crystal & space group & method & result \\
\hline
Al3CrO8H4 & R3m, rhombohedral & r2SCAN+rVV10 & ρ 3.44 g/cm3; energy above the lowest-energy combination of other phases 31 meV per atom; atomisation energy per atom 5.32 eV per atom \\
In3AsSe2S & R3m & DD-r2SCANH with spin-orbit coupling & lowest direct band-to-band transition energy minus band gap in DD-r2SCANH 0.02 eV \\